DFT results

HfAu2Zn in Fm-3m, cubic was studied in DFT (r2SCAN), where its formation energy from the elements equals -0.5 eV atom⁻¹.
Within DFT (LDA), RuAlCl6 in R-3m, rhombohedral (-1% axial strain in the [0001] direction) (remark: not the ground state) is found to have a theoretical band-gap energy of 0.0 eV.
Y3InO in Pm-3m, cubic was studied in hybrid DFT (HSE06), where its B0 equals 86 GPa.
Cu2ScAlS3Se in P1, triclinic was studied in DFT-PBEsol (remark: without LO-TO splitting), where its highest Γ-point phonon frequency equals 434 cm⁻¹.
1T-titanium(IV) telluride in P-3m1, trigonal (+1% axial strain in the [1-100] direction) was studied in rVV10, where its DOS within ~0.2 eV of EF equals 0.525 states/eV per atom, its Fermi-surface average of vF equals 3.624 10⁵ m/s, its E_strained − E_unstrained equals 0.480 meV/atom and its uniaxial stress (tension positive) equals 0.608 GPa.
Within DFT (r2SCAN), CuGaI4 in I-4, tetragonal (at 0.5 GPa) (remark: without LO-TO splitting) is found to have a highest Γ-point phonon frequency of 213 cm⁻¹.
Within DFT (r2SCAN), In2ScAlO6 in R-3 is found to have a harmonic average of the effective mass of holes over crystal directions of 2.139 m0.
Hf5Se in C2/m, monoclinic was studied in DFT (r2SCAN), where its frequency of the lowest Γ-point optical mode (negative values denote imaginary frequencies) equals 41.49 cm⁻¹.
Within hybrid DFT (HSE06), L12 Pt3Sn (-1% isotropic strain within the (001) plane) is found to have a theoretical band-gap energy of 0.0 eV.
ZrV2Ga4 in I4/mmm was studied in hybrid DFT (HSE06), where its theoretical band-gap energy equals 0.0 eV.
Ta2AgAl in I4/mmm, tetragonal was studied in DFT (LDA) (remark: doubtful), where its Fermi-surface average of vF equals 4.293 10⁵ m/s.
Within OFR2, Nb5Ru in P4/mmm is found to have an atomic volume of 17 Å3/atom.
Hf2GaO in R3m, rhombohedral was studied in hybrid DFT (HSE06), where its formation energy from the elements equals -1.3 eV atom⁻¹.
Within CHGNet 0.3.0 (machine-learned potential), CuSnF6 in P-1, triclinic is found to have a frequency of the lowest Γ-point optical mode (negative values denote imaginary frequencies) of 78.76 cm⁻¹.
Within DFT-PBEsol, SrCu2O2 in I41/amd (+1% uniaxial strain along [001]) is found to have a static dielectric constant κ of 14.
Ru5Ni in P-6m2, hexagonal was studied in PET-OMat-S (machine-learned potential), where its Voigt–Reuss–Hill shear modulus equals 148.5 GPa, its modulus of elasticity (Hill average) equals 377.3 GPa, its c11 equals 488.5 GPa, its c12 equals 165.9 GPa, its c13 equals 159.2 GPa and its c33 equals 516.5 GPa.
RuRh2Zn in P4/mmm, tetragonal was studied in DFT-PBEsol, where its atomic volume equals 13 Å3/atom.
Sc3Bi2S in Immm, orthorhombic was studied in DFT-PBEsol, where its Debye temperature from elastic constants equals 273.6 K.
ZrSn2S4Se2 in Cm, monoclinic (+0.75% isotropic strain within the (010) plane) was studied in rVV10 (remark: without LO-TO splitting), where its highest Γ-point phonon frequency equals 307 cm⁻¹.
ScAuAg in I4mm, tetragonal (+1% axial strain in the [110] direction) was studied in DFT-PBEsol, where its atomic volume equals 18 Å3/atom.
LaAgO2 in P63/mmc, hexagonal was studied in DFT (LDA), where its ε∞ (isotropic average) equals 4.830, its mean long-wavelength refractive index equals 2.198 and its optical birefringence (extraordinary minus ordinary) equals -0.046.
Within EAM (force field), FePdNi in I4mm, tetragonal is found to have a Voigt–Reuss–Hill shear modulus of 40.50 GPa, a modulus of elasticity (Hill average) of 111.4 GPa, a c11 of 223.6 GPa, a c12 of 96.94 GPa, a c13 of 143.2 GPa and a c33 of 146.9 GPa.
Within MS-PBEl, Mn2CoGe in F-43m, cubic is found to have a DOS within ~0.2 eV of EF of 1.074 states/eV per atom, a Fermi-surface average of vF of 2.535 10⁵ m/s, a spin polarization near EF of -55.42 % and a largest on-site spin moment of 3.382 μB.
Within DFT-PBEsol, RbSnH in Ama2 is found to have a frequency of the lowest Γ-point optical mode (negative values denote imaginary frequencies) of 39.84 cm⁻¹.
LaZrTaO6 in P-31c, trigonal was studied in r2SCAN+D3(BJ)-ATM, where its electron band mass equals 1.86 m0.
Nb4N2PAs in P-6m2 was studied in DFT-PBEsol, where its DOS within ~0.2 eV of EF equals 0.481 states/eV per atom, its Voigt–Reuss–Hill shear modulus equals 98.19 GPa, its modulus of elasticity (Hill average) equals 257.7 GPa, its c11 equals 319.5 GPa, its c12 equals 145.6 GPa and its c13 equals 196.5 GPa.
Within hybrid DFT (HSE06), ZnGePAs in R3m (at 2 GPa) is found to have a DOS within ~0.2 eV of EF of 0.011 states/eV per atom.
Within hybrid DFT (HSE06), RhSbO4 in Cmmm, orthorhombic is found to have an atomic volume of 11 Å3/atom.
Within DSH, ScGaAl2N4 in Pm, monoclinic (at 16 GPa) is found to have a theoretical lowest direct bandgap of 5.256 eV.
Ti2C (dititanium carbide) in P-3m1, trigonal was studied in DFT (r2SCAN), where its DOS within ~0.2 eV of EF equals 0.702 states/eV per atom, its Drude ħω_p (rms average over x, y and z) equals 3.516 eV, its basal-plane Drude plasma energy ħω_p equals 3.869 eV, its intraband plasma energy for polarisation parallel to the c axis equals 2.672 eV, its ⟨ρλ⟩ (orientational average) equals 14.02 10⁻¹⁶ Ω m² and its in-plane ρλ product equals 11.55 10⁻¹⁶ Ω m².
Cu2CaCl4 in P-42m, tetragonal was studied in PET-OMAD-S (machine-learned potential), where its frequency of the lowest Γ-point optical mode (negative values denote imaginary frequencies) equals 38.07 cm⁻¹.
Fr2RhF5 in P4/mmm was studied in DFT (r2SCAN), where its atomic volume equals 23 Å3/atom.